[r2SCAN+rVV10] hexagonal BeO(10-10)/L-Mg2NF(101) interface, coincidence cell 2: work of interfacial separation = 0.957 J/m2, shortest nearest-neighbour distance across the interface = 1.68 angstrom, potential step due to the interface dipole = 1.34 eV
[r2SCAN+rVV10] Fm-3m Li2Te(111) on Fm-3m Na2Te(111): work of interfacial separation = 0.323 J/m2, shortest nearest-neighbour distance across the interface = 2.93 angstrom, potential step due to the interface dipole = -0.181 eV
[r2SCAN+rVV10] Fm-3m Rb2SnCl6(111) on Fm-3m Cs2PtCl6(111): work of interfacial separation = 0.341 J/m2, shortest nearest-neighbour distance across the interface = 3.51 angstrom, potential step due to the interface dipole = 0.195 eV
[r2SCAN+rVV10] hexagonal LaCu2(10-11)/hexagonal ZnO(10-10) interface (remark: this method failed a lab check: work of separation): work of interfacial separation = 2.45 J/m2
[r2SCAN+rVV10] InSe(0001) [P63/mmc]/trigonal La2O2S(0001) interface: work of interfacial separation = 0.411 J/m2, shortest nearest-neighbour distance across the interface = 3.38 angstrom, potential step due to the interface dipole = -0.0839 eV
[r2SCAN+rVV10] cubic NaF(100)/rhombohedral KBrO3(11-20) interface: work of interfacial separation = 0.285 J/m2, shortest nearest-neighbour distance across the interface = 2.30 angstrom, potential step due to the interface dipole = -0.489 eV
[r2SCAN+rVV10] B1 MgO(100)/tetragonal InGaSb2(001) [zincblende (100)] interface: work of interfacial separation = 0.429 J/m2, shortest nearest-neighbour distance across the interface = 1.97 angstrom, potential step due to the interface dipole = -1.16 eV
[r2SCAN+rVV10] tetragonal Pt3Ge(101)/hexagonal BeO(0001)A interface (remark: this method failed a lab check: work of separation): work of interfacial separation = 0.952 J/m2
[r2SCAN+rVV10] cubic SrF2(110)/tetragonal Zn3P2(100) interface: work of interfacial separation = 0.748 J/m2, shortest nearest-neighbour distance across the interface = 2.06 angstrom, potential step due to the interface dipole = -2.68 eV
[r2SCAN+rVV10] body-centered cubic Nb(100)/cubic SrS(100) interface (remark: this method failed a lab check: work of separation): work of interfacial separation = 1.13 J/m2
[r2SCAN+rVV10] cubic AlP(110)/tetragonal Si3Ge(112) [diamond structure (110)] interface: work of interfacial separation = 2.64 J/m2, shortest nearest-neighbour distance across the interface = 2.29 angstrom, potential step due to the interface dipole = -0.353 eV
[r2SCAN+rVV10] Fm-3m LiCl(100) on F-43m CuBr(100): work of interfacial separation = 0.209 J/m2, shortest nearest-neighbour distance across the interface = 2.44 angstrom, potential step due to the interface dipole = -0.491 eV
[r2SCAN+rVV10] cubic CuI(110)/orthorhombic AlInN2(100) [wurtzite (11-20)] interface: work of interfacial separation = 0.849 J/m2, shortest nearest-neighbour distance across the interface = 1.94 angstrom, potential step due to the interface dipole = -0.115 eV
[r2SCAN+rVV10] Fd-3m Si(111) on Cmc21 Si2N2O(010): work of interfacial separation = 2.44 J/m2, shortest nearest-neighbour distance across the interface = 1.77 angstrom, potential step due to the interface dipole = -0.267 eV
[r2SCAN+rVV10] trigonal HfTe2(0001)/cubic AlAs(111)B interface, coincidence cell 3 (remark: this method failed a lab check: work of separation): work of interfacial separation = 0.420 J/m2
[r2SCAN+rVV10] cubic BeS(110)/cubic LiCl(100) interface: work of interfacial separation = 0.186 J/m2, shortest nearest-neighbour distance across the interface = 2.19 angstrom, potential step due to the interface dipole = 0.731 eV
[r2SCAN+rVV10] cubic TiRu(110)/tetragonal SnO2(110) interface (remark: this method failed a lab check: work of separation): work of interfacial separation = 3.08 J/m2
[r2SCAN+rVV10] Mo2C(111) (ζ-Fe2N structure) covered by Cu(111): work of separation (WoS) = 3.08 J/m2, W_adh (upper limit 2 × metal surface energy) = 3.08 J/m2, angle of contact = 48.7 deg, interlayer distance at the interface = 1.32 angstrom; vs measured: Cu on Mo2C: work of adhesion = 2.5 J/m² (1373 K, liquid metal, nonreactive, contact angle)
[r2SCAN+rVV10] cubic NaF(100)/tetragonal Ba3SiO5(001) interface: work of interfacial separation = 0.350 J/m2, shortest nearest-neighbour distance across the interface = 2.29 angstrom, potential step due to the interface dipole = 0.317 eV
[r2SCAN+rVV10] cubic RbBr(110)/cubic ZnTe(110) interface: work of interfacial separation = 0.216 J/m2, shortest nearest-neighbour distance across the interface = 2.46 angstrom, potential step due to the interface dipole = -1.04 eV
[r2SCAN+rVV10] I4mm Pb2ZrTiO6(110) [perovskite (100)] on Amm2 BaTiO3(100): work of interfacial separation = 2.50 J/m2, shortest nearest-neighbour distance across the interface = 2.02 angstrom, potential step due to the interface dipole = 2.54 eV
[r2SCAN+rVV10] trigonal Se(10-10)/rhombohedral Ga2O3(0001) interface: work of interfacial separation = 0.525 J/m2, shortest nearest-neighbour distance across the interface = 2.69 angstrom, potential step due to the interface dipole = -1.20 eV
[r2SCAN+rVV10] NaCl-type LiI(100)/chalcopyrite CuInTe2(110) interface: work of interfacial separation = 0.276 J/m2, shortest nearest-neighbour distance across the interface = 2.92 angstrom, potential step due to the interface dipole = -0.595 eV
[r2SCAN+rVV10] monoclinic Pt6Si5(001)/cubic LiCl(100) interface (remark: this method failed a lab check: work of separation): work of interfacial separation = 0.391 J/m2
[r2SCAN+rVV10] R-3m Ge4As2Te7(0001) on R-3m RbHoSe2(0001): work of interfacial separation = 0.299 J/m2, shortest nearest-neighbour distance across the interface = 3.82 angstrom, potential step due to the interface dipole = 2.52 eV
[r2SCAN+rVV10] CaF2-type NiSi2(110)/orthorhombic InOF(100) interface (remark: this method failed a lab check: work of separation): work of interfacial separation = 1.45 J/m2
[r2SCAN+rVV10] I4/mmm MoSi2(001) on Fm-3m KCl(100) (remark: this method failed a lab check: work of separation): work of interfacial separation = 0.321 J/m2
[r2SCAN+rVV10] Pm-3m KZnF3(110) on Pnma Sb2Se3(100): work of interfacial separation = 0.425 J/m2, shortest nearest-neighbour distance across the interface = 2.69 angstrom, potential step due to the interface dipole = 0.615 eV
[r2SCAN+rVV10] cubic SrTiO3(110)/tetragonal CuGaS2(101) interface: work of interfacial separation = 0.562 J/m2, shortest nearest-neighbour distance across the interface = 1.86 angstrom, potential step due to the interface dipole = -0.793 eV
[r2SCAN+rVV10] cubic SrF2(110)/cubic SrZrO3(110) interface: work of interfacial separation = 0.934 J/m2, shortest nearest-neighbour distance across the interface = 2.39 angstrom, potential step due to the interface dipole = -0.916 eV
[r2SCAN+rVV10] orthorhombic FeAl3Si2(001)/orthorhombic SrSnO3(101) interface, coincidence cell 2 (remark: this method failed a lab check: work of separation): work of interfacial separation = 3.23 J/m2
[r2SCAN+rVV10] cubic MgPd(110)/orthorhombic V3B4(001) interface: work of interfacial separation = 2.91 J/m2, shortest nearest-neighbour distance across the interface = 2.50 angstrom, Φ(MgPd) − Φ(V3B4) = 0.117 eV